Computed values

According to r2SCAN meta-GGA, an O vacancy near the interface of Hf0.5Zr0.5O2/SiO2 on the (001) surface of Si (0.1 Å into the amorphous SiO2 from interface 2, the first interface of SiO2 with Hf0.5Zr0.5O2, total charge 0, reaction: the O vacancy + H2 → 2 H on its cations) (remark: one path at one site in one model; not checked against measurements) has a forward barrier of 0.32 eV, a reverse barrier of 2.49 eV and a reaction energy (final less initial state) of -2.17 eV.
At the r2SCAN meta-GGA level, an O vacancy near the interface of nitrided SiO2 on Si(001) (1.2 Å into the amorphous SiO2 from interface 1, total charge 0, reaction: Si-Si + H2 → Si-H + H-Si) (remark: one path at one site in one model; not checked against measurements) shows a forward barrier of 2.33 eV, a reverse barrier of 2.14 eV and a reaction energy (final less initial state) of 0.19 eV.
At the r2SCAN+rVV10 level, regular zinc-oxygen bond near the interface of amorphous Al2O3 on amorphous InGa3Zn2O8 (0.5 Å into the amorphous InGa3Zn2O8 from interface 2, total charge 0, reaction: among the atoms of Zn-O + H2O, a step that breaks O-Al, Al-O and O-H and forms In-O, O-Al and O-H) (remark: one path at one site in one model; a more direct path may be much lower; not checked against measurements) shows a forward barrier of 0.54 eV and a reverse barrier of 0.31 eV.
According to HISS, a Si dangling bond (backed by two Ge and one O) near the interface of HfO2/SiO2 on Si0.75Ge0.25(001) strained to Si (0.4 Å into the Si0.75Ge0.25 from interface 4, the lower (001) face of Si0.75Ge0.25 against SiO2, total charge 0, reaction: Si• + HCl → Si-Cl + H) (remark: one path at one site in one model; the released atom ends up bonded, not free; not checked against measurements) has a forward barrier of 1.00 eV.
At the HISS level, vacant O site near the boundary between non-crystalline HfO2 and non-crystalline In2O3 (0.5 Å into the amorphous In2O3 from interface 2, total charge +1, reaction: H in the O vacancy → the vacancy + H on a nearby anion) (remark: one path at one site in one model; an end point may not be fully relaxed; may include a change elsewhere in the stack; not checked against measurements) shows a forward barrier of 1.18 eV.
At the LC-ωPBE level, the •Si≡Si3 defect near the Si2N2O/Si(001) interface (1.0 Å into the Si from interface 2, total charge 0, reaction: Si• + H2 → Si-H + H) (remark: one path at one site in one model; the released atom ends up bonded, not free; an end point may not be fully relaxed; the same calculation in HSE06 missed its lab check) shows a forward barrier of 0.82 eV.
At the r2SCAN meta-GGA level, an O vacancy near the interface of Al2O3 on Al0.25Ga0.75N(0001) (1.1 Å into the amorphous Al2O3 from interface 2, the N face, (000-1), of Al0.25Ga0.75N against Al2O3, total charge +1, reaction: H in the O vacancy → the vacancy + H on a nearby anion) (remark: one path at one site in one model; not checked against measurements) shows a forward barrier of 2.19 eV.
According to HSE06 hybrid DFT, vacant O site near the boundary between non-crystalline HfO2 and non-crystalline In3GaZn2O8 (2.9 Å into the amorphous In3GaZn2O8 from interface 1, total charge +2, reaction: H in the O vacancy + H on a nearby anion → the vacancy + H2) (remark: one path at one site in one model; not checked against measurements) has a forward barrier of 0.81 eV, a reverse barrier of 0.50 eV and a reaction energy (final less initial state) of 0.32 eV.
At the RPBE level, a near-interface Ge dangling bond backed by three Ge, GeO2 on Ge(001), model 2 (0.2 Å into the Ge from interface 2, total charge 0, reaction: Ge• + H2 → Ge-H + H) (remark: one path at one site in one model; the released atom ends up bonded, not free; not checked against measurements) shows a forward barrier of 1.65 eV, a reverse barrier of 1.18 eV and a reaction energy (final less initial state) of 0.47 eV.
At the r2SCAN meta-GGA level, a regular Si-O bond near the interface of amorphous SiO2 on amorphous InGaZnO4 (0.4 Å into the amorphous InGaZnO4 from interface 1, total charge 0, reaction: among the atoms of Si-O + a free H atom, a step that breaks In-O, In-O and Zn-O and forms In-O, Zn-O, Zn-O and O-H) (remark: one path at one site in one model; a more direct path may be much lower; not checked against measurements) shows a forward barrier of 0.24 eV.
At the HISS level, a regular Hf-O bond near the interface of HfO2/nitrided SiO2 on Si(001) (1.1 Å into the amorphous SiO2 from interface 2, the first interface of SiO2 with HfO2, total charge 0, reaction: Hf-O + H2O → Hf-OH + H-O) (remark: one path at one site in one model; no saddle lies above both ends; not checked against measurements) shows a forward barrier of 2.18 eV.
At the HISS level, a C dangling bond (backed by three Si) near the interface of SiO2 on the polar faces of 4H-SiC (0.8 Å into the 4H-SiC from interface 2, the C face, (000-1), of 4H-SiC against SiO2, total charge +1, reaction: C-H + H in a bond of the channel → bare C + H2) (remark: one path at one site in one model; an end point may not be fully relaxed; more than one step, with one saddle converged; the path dips below its start; the same calculation in HSE06 missed its lab check) shows a forward barrier of 2.30 eV.